Calculated properties

According to r²SCAN+rVV10, triclinic C12H16F4O4 in P-1 has a ΔE(VB1–VB2) of 0.19 eV.

At the DFT (r2SCAN) level, monoclinic Sr2ZrF8 in C2/m shows a ΔE(VB1–VB2) of 0.00 eV.

At the r²SCAN+rVV10 level, monoclinic Ca3BiP in P2_1/m shows a ΔE(VB1–VB2) of 0.01 eV.

At the DFT (r2SCAN) level, monoclinic Y2CrO6 in C2/c shows a ΔE(VB1–VB2) of 0.00 eV.

According to r²SCAN+rVV10, monoclinic C8H17N5O5Zn in C2 has a ΔE(VB1–VB2) of 0.15 eV.

At the DFT (r2SCAN) level, orthorhombic Rb3AgSi4 in Pmmn shows a ΔE(VB1–VB2) of 0.00 eV.

According to r²SCAN+rVV10, monoclinic SrAsSe3 in P2_1/c has a ΔE(VB1–VB2) of 0.00 eV.

At the r²SCAN+rVV10 level, Na4ThS4 in C2/m shows a ΔE(VB1–VB2) of 0.00 eV.

At the r²SCAN+rVV10 level, C4H4CdN10 in Pbcn shows a ΔE(VB1–VB2) of 0.00 eV.

At the r²SCAN+rVV10 level, monoclinic MoH2Br8 in C2/m shows a ΔE(VB1–VB2) of 0.00 eV.

At the DFT (r2SCAN) level, Na2LiPaS4 in P2/m shows a ΔE(VB1–VB2) of 0.14 eV.

According to DFT (r2SCAN), tetragonal TiSn2O4 in P4_2/mbc has a ΔE(VB1–VB2) of 0.00 eV.